Calculated properties

Within PET-OMat-S (machine-learned potential), HgZn3S4 (space group R3m) is found to have a bulk modulus of 62 GPa. Within rev-vdW-DF2, HfS3 (space group P21/m) is found to have a volume per atom of 20.2 A^3/atom.